Calculations on LaYLuAlO6 (space group R3) (1 + 1 superlattice) with DFT (PBE) yield a reciprocal of the direction-averaged inverse hole effective mass of 2.390 m0.
With DFT-LDA, we obtain for AlGaInO6Sc (space group R3, no. 146) (2/2 superlattice) (remark: doubtful) a reciprocal of the direction-averaged inverse hole effective mass of 2.788 m0.
With DFT (PBEsol), we obtain for AlGaN2 (space group P-4m2) (4 + 4 superlattice) a reciprocal of the direction-averaged inverse hole effective mass of 0.706 m0.
Calculations on Br3I3MgSn2 (space group P31m, no. 157) (1/1 superlattice) with DFT-LDA yield a reciprocal of the direction-averaged inverse hole effective mass of 0.458 m0.
Calculations on ordered SrMg0.5Zn0.5F4 (space group P4/mmm, no. 123) (1/1 superlattice) with PBEsol+D3(BJ) yield a reciprocal of the direction-averaged inverse hole effective mass of 1.944 m0.
In experiments on AlSb (F-43m), the hole mass is 0.4 m_e (mean value). With DFT (PBE), we obtain for wurtzite AlSb (space group P63mc) a reciprocal of the direction-averaged inverse hole effective mass of 0.199 m0.
With DFT (PBE), we obtain for ordered CaTe0.5Se0.5 (space group P4/nmm, no. 129) (2/2 superlattice) a reciprocal of the direction-averaged inverse hole effective mass of 0.329 m0.
Calculations on MgZnCd2Te4 (space group P-4m2) (1 + 1 superlattice) with DFT (PBE) yield a reciprocal of the direction-averaged inverse hole effective mass of 0.230 m0.
Calculations on CsRbSe (space group P4/mmm, no. 123) (2/2 superlattice) with DFT (PBEsol) (remark: doubtful) yield a reciprocal of the direction-averaged inverse hole effective mass of 2.044 m0.
With LAK, we obtain for Ag2TaNbO6 (space group R-3) (1 + 1 superlattice) a reciprocal of the direction-averaged inverse hole effective mass of 1.803 m0.
With DFT (PBEsol), we obtain for KLaO6Ti2 (space group Pmm2, no. 25) (remark: doubtful) a reciprocal of the direction-averaged inverse hole effective mass of 1.186 m0.
With RPBE, we obtain for BiSbSe3 (space group Cc) a reciprocal of the direction-averaged inverse hole effective mass of 0.707 m0.
Calculations on ordered Ba0.5Sr0.5HfO3 (space group Fm-3m, no. 225) with DFT (PBEsol) (remark: doubtful) yield a reciprocal of the direction-averaged inverse hole effective mass of 1.179 m0.
With r2SCAN meta-GGA, we obtain for BiO6PbSrTa (space group Amm2, no. 38) (2/2 superlattice) a reciprocal of the direction-averaged inverse hole effective mass of 0.657 m0.
Calculations on ordered Sn0.5Si0.5C (space group P63mc, no. 186) with DFT (PBE) yield a reciprocal of the direction-averaged inverse hole effective mass of 0.470 m0.
Calculations on ordered Cd0.5Hg0.5S0.75Se0.25 (space group Pmm2, no. 25) (2/2 superlattice) with r2SCAN meta-GGA yield a reciprocal of the direction-averaged inverse hole effective mass of 0.128 m0.
Calculations on LaO3Y (space group P3m1, no. 156) (1/1 superlattice) with DFT (PBE) (remark: doubtful) yield a reciprocal of the direction-averaged inverse hole effective mass of 1.124 m0.
With rev-vdW-DF2, we obtain for ordered Sn0.5Ge0.5S0.25Se0.25Te0.5 (space group Pm, no. 6) (2/2 superlattice) (remark: doubtful: the gap is so narrow that the bands may be inverted) a reciprocal of the direction-averaged inverse hole effective mass of 0.204 m0.
Calculations on ordered W0.5Mo0.5SeS (space group P-6m2, no. 187) (2/2 superlattice) with optB86b-vdW (remark: doubtful) yield a reciprocal of the direction-averaged inverse hole effective mass of 0.853 m0.
With DFT (PBE), we obtain for MoWO6 (space group Fm-3m) (1 + 1 superlattice) (remark: doubtful: the gap is so narrow that the bands may be inverted) a reciprocal of the direction-averaged inverse hole effective mass of 1.740 m0.
Calculations on ordered Sn0.5Ge0.5Se0.5S0.5 (space group Pm, no. 6) (2/2 superlattice) with rev-vdW-DF2 yield a reciprocal of the direction-averaged inverse hole effective mass of 0.371 m0.
Calculations on Cl6K2Te (space group Fm-3m, no. 225) with r2SCAN meta-GGA yield a reciprocal of the direction-averaged inverse hole effective mass of 1.797 m0.
With PW91, we obtain for BInN2 (space group P3m1, no. 156) a reciprocal of the direction-averaged inverse hole effective mass of 0.330 m0 and a highest phonon frequency at q = 0 for the cell used in the calculation of 1120 1/cm.
With PBE+D3, we obtain for CaCdCl4 (space group C2/m, no. 12) (remark: doubtful) a reciprocal of the direction-averaged inverse hole effective mass of 1.281 m0.
Calculations on CsCl-type BrRb with r2SCAN meta-GGA (remark: doubtful) yield a reciprocal of the direction-averaged inverse hole effective mass of 1.225 m0.
With GLLB-SC, we obtain for Ba2ZrTiO6 (space group P4/mmm) (1 + 1 superlattice) (remark: doubtful) a reciprocal of the direction-averaged inverse hole effective mass of 1.506 m0.
Calculations on ordered Ba0.5Sr0.5TiO3 (space group P4/mmm, no. 123) (1/1 superlattice) with r2SCAN meta-GGA (remark: doubtful) yield a reciprocal of the direction-averaged inverse hole effective mass of 1.192 m0.
Calculations on BiLiO6Sn2 (space group R3, no. 146) with r2SCAN meta-GGA yield a reciprocal of the direction-averaged inverse hole effective mass of 1.698 m0.
In the lab, GaP (F-43m) shows a hole mass of 0.6 m_e (weighted average). With DFT (PBEsol), we obtain for wurtzite GaP a reciprocal of the direction-averaged inverse hole effective mass of 0.222 m0.
Calculations on cubic O3SrTi with GLLB-SC (remark: doubtful) yield a reciprocal of the direction-averaged inverse hole effective mass of 1.669 m0.
With DFT (PBE), we obtain for layered hexagonal AlN (space group P63/mmc, no. 194) a reciprocal of the direction-averaged inverse hole effective mass of 0.518 m0.
Calculations on MgSnO3 (space group R3m) with DFT (PBEsol) yield a reciprocal of the direction-averaged inverse hole effective mass of 2.304 m0.